DFT results

Formula  Symmetry  System  Functional  Remark  Result
Mn₃FeB₃C  Pm  biaxially strained by +0.8% in the (001) plane  PBEsol+DMFT  -  largest lasting magnetic moment of any d shell in the paramagnetic regime 1.139 Bohr magnetons; largest instantaneous d-shell magnetic moment 2.191 Bohr magnetons; quasiparticle mass renormalization 2.442
ordered Hf₀.₇₅Ti₀.₂₅P  P3m1  -  PBEsol+DMFT  -  largest lasting magnetic moment of any d shell in the paramagnetic regime 0.109 Bohr magnetons; largest instantaneous d-shell magnetic moment 1.604 Bohr magnetons; quasiparticle mass renormalization 1.065
HTT La₂NiO₄  -  +5.4% shear deformation between [100] and [001]  PBEsol+DMFT  not the ground state  largest lasting magnetic moment of any d shell in the paramagnetic regime 1.825 Bohr magnetons; largest instantaneous d-shell magnetic moment 1.880 Bohr magnetons
W₂MoSe₂Te₄  P3m1  -  PBEsol+DMFT  -  largest lasting magnetic moment of any d shell in the paramagnetic regime 0.058 Bohr magnetons; largest instantaneous d-shell magnetic moment 1.793 Bohr magnetons
MgFePdPt  Pmma  ordering with Pmma symmetry, 100% of pairs unlike  PBEsol+DMFT  -  largest lasting magnetic moment of any d shell in the paramagnetic regime 2.840 Bohr magnetons; largest instantaneous d-shell magnetic moment 2.951 Bohr magnetons
RuAlCo  Pmm2  -  PBEsol+DMFT  not the ground state  largest lasting magnetic moment of any d shell in the paramagnetic regime 0.689 Bohr magnetons; largest instantaneous d-shell magnetic moment 1.597 Bohr magnetons; quasiparticle mass renormalization 1.873
ErZrCo₂  Amm2  -  PBEsol+DMFT  -  largest lasting magnetic moment of any d shell in the paramagnetic regime 0.142 Bohr magnetons; largest instantaneous d-shell magnetic moment 1.435 Bohr magnetons; quasiparticle mass renormalization 1.234
Ta₅Cr₂  R3̄m  -  PBEsol+DMFT  -  largest lasting magnetic moment of any d shell in the paramagnetic regime 0.287 Bohr magnetons; largest instantaneous d-shell magnetic moment 1.919 Bohr magnetons; quasiparticle mass renormalization 1.124